First-principles data

## vanadium (V) (No. 229), interstitial Cl (Cl_i), lowest-energy site, Cl coordinated by 6 V
r2SCAN results
remark: run without spin, though r2SCAN would give the crystal moments; rough, from a coarse k-mesh
relaxation volume: 17.1 Å³

## 4H-silicon carbide, substitutional Rh on the Si site (Rh_Si), 4H polytype, charge -1, spin 1, on the hexagonal site of Si, about Cs symmetry, nucleus: C with 3 Si at 1.83 to 1.84 Å and 1 Rh at 2.06 Å, 2.06 Å from the atom with the most spin
DD-PBE0 on HSE06 geometries results
remark: the ground state is unsure
isotropic ¹³C hyperfine coupling a: 10.2 MHz
axial ¹³C hyperfine coupling b (A∥ = a + 2b): 7.31 MHz
net spin on the atom (in its Voronoi cell): 0.187 electrons

## tetragonal STO (No. 140), complex of substitutional Al on the Ti site and substitutional F on the O site (Al_Ti–F_O), charge +1, spin 1/2, on the O site with 4 Sr and 2 Ti at a mean 2.49 Å, about C1 symmetry, nucleus: Sr with 11 O at 2.68 to 2.82 Å and 1 F at 2.94 Å, 2.72 Å from the atom with the most spin
HSE06 results
remark: some of the distortion may be the host's own; the sign means little, as η is near 1
quadrupole coupling eQVzz/h of ⁸⁷Sr: 13.3 MHz
field-gradient asymmetry η: 0.99

## reaction TiCpCl3* → Ti(cyclo[CCHCHCHCH])Cl3* + H* on Al-terminated γ-TiAl(110) precovered with 17.5 Al per nm², cell cross-section 1.37 nm^2
optB88-vdW//rev-vdW-DF2 results
remark: the same calculation in rev-vdW-DF2 missed its lab check on clean surfaces' barriers; an adsorbed state may be short-lived; the barrier may be too low, as DFT didn't follow the whole path; the saddle is mainly another motion than the bond's breaking
activation barrier from the adsorbed reactant: 1.19 eV

## a-InGaO (In:Ga = 2:1), Ga atom (bonded to 5 O at 1.90 to 2.10 Å), quenched sample no. 4, free of defects
LAK on r2SCAN geometries results
remark: such values missed their lab check; a learned potential made the glass
quadrupole coupling C_Q of ⁷¹Ga: 26.2 MHz

## TiTaN2 (I41/amd), Bi migration by the vacancy mechanism, an ordered alloy, on N's site, paired with a vacancy of N
optB86b-vdW on r2SCAN geometries results
remark: the same calculation in r2SCAN missed its lab check
activation energy of diffusion at a fixed vacancy concentration: 1.75 eV

## Cu substituting for Co at the Σ3 (112)[1-10] symmetric tilt grain boundary of fluorite CoSi2, with 0.96 solute atoms per square nanometre
r2SCAN + Landauer transport results
remark: this method missed its lab check on pure metals' clean boundaries; may not be converged
specific resistance added to the clean boundary's: -0.010 fΩ m²
specific resistance: 1.70 fΩ m²
mean electron reflection probability: 57.9 %
Landauer conductance per area: 0.3414 ×10¹⁵ S/m²

## InAlP2 (P-4m2) doped with germanium to 3.4×10²⁰ cm⁻³ (3.12% of the aluminum sites), ordered alloy phase, periodic dopants in the neutral charge state, undoped r2SCAN lattice vectors, spin-orbit effects omitted
TASK on r2SCAN geometries results
remark: not checked against measurements
band velocity relative to the undoped band's (corrected for the array's band folding, conduction band, at the level that one electron per dopant would reach): 1.04
spectral weight kept by the unfolded band (conduction band, at the level that one electron per dopant would reach): 99 %
share of the band on Ge (conduction band, at the level that one electron per dopant would reach): 2.7 %
share of the band on the replaced atom before doping (conduction band, at the level that one electron per dopant would reach): 0.5 %

## the aqueous oxidation of the In-P bond of In(OH)2(H2O)-PH2 (a cluster model of InP) by H2O2 with H3O⁺, 3 further explicit waters, etchant at 1 mol/L, its parts already together, multistep oxidation
PBE0-D3(BJ)/SMD//B3LYP-D4 results
remark: this method missed its lab check; the metal has fewer neighbors than in many solids, so may react far more easily than its film; the metal may hold too few waters; ωB97M-V's barriers on metals are below measured ones
Gibbs energy barrier at 25 °C (largest rise from the reactants or any minimum reached first): 96.6 kJ/mol

## GaP (F-43m), recoiling P atom, bonded to 4 Ga, 144-atom cell at 0 K, kicked about 3° off [-1-1-1], 3° from pointing at a bonded neighbour, on a line that passes 0.1 Å from the Ga atom 2.4 Å ahead
r2SCAN molecular dynamics results
remark: not checked against measurements; the pseudopotentials are a few % off in the closest collision
threshold displacement energy (for any lasting damage): 13.7 eV
threshold displacement energy (for a Frenkel pair, not necessarily of the struck atom): 13.7 eV

## zinc telluride (ZnTe) (No. 216), under (111)[11-2] shear, all other stress components relaxed
PBEsol results
true shear stress (at 21% shear strain): 2.58 GPa
true shear stress (at 24.5% shear strain): 2.77 GPa
true shear stress (at 28% shear strain): 2.92 GPa
true shear stress (at 31.5% shear strain): 3.03 GPa
true shear stress (at 35% shear strain): 3.12 GPa
true shear stress (at 38.5% shear strain): 3.16 GPa

## the gas-phase dissociative ionization e⁻ + YCl2(NEt2) → YCl2 + NEt2⁺ (rearranged) + 2 e⁻
B2GP-PLYP-D3(BJ)//ωB97X-D3(BJ) results
remark: not checked against measurements
thermochemical threshold energy at 0 K: 8.91 eV